First-principles data

orthorhombic Nb<sub>14</sub>WPt (Cmmm, orthorhombic) by DFT-r2SCAN -> density of states within about 0.4 eV of the Fermi level 0.989 states/eV per atom
monoclinic IrNi<sub>2</sub>InB (P2/m, monoclinic), substitutional C impurity at the B site, 1 out of 6 by DFT-HSE06 -> density of states within about 0.4 eV of the Fermi level 0.340 states/eV per atom
tetragonal AgCu<sub>5</sub>P (P4/mmm, tetragonal), substitutional O impurity at the P site, 1 out of 4 by DFT-PBEsol -> density of states within about 0.4 eV of the Fermi level 0.350 states/eV per atom
orthorhombic Ca<sub>6</sub>Pt<sub>5</sub>Au (Immm, orthorhombic), neutral interstitial O, 24-atom supercell by DFT (LDA) -> density of states within about 0.4 eV of the Fermi level 0.252 states/eV per atom
Sn6Ge9Si (Cm), neutral Ge vacancy (site 9 of 9), 32-atom cell by DFT-r2SCAN -> density of states within about 0.4 eV of the Fermi level 0.212 states/eV per atom
trigonal La<sub>3</sub>Pt<sub>2</sub>CuIn<sub>3</sub> (P31m, trigonal), substitutional Sr impurity at the La site, 1 out of 9 by DFT-r2SCAN -> density of states within about 0.4 eV of the Fermi level 0.543 states/eV per atom
rhombohedral La<sub>3</sub>Pt<sub>4</sub> (R-3, rhombohedral), substitutional Ca impurity at the La site, 1 out of 12 by DFT-HSE06 -> density of states within about 0.4 eV of the Fermi level 0.358 states/eV per atom
tetragonal TiPd<sub>12</sub>Sn<sub>3</sub> (P4/mmm, tetragonal) by SOGGA -> density of states within about 0.4 eV of the Fermi level 0.350 states/eV per atom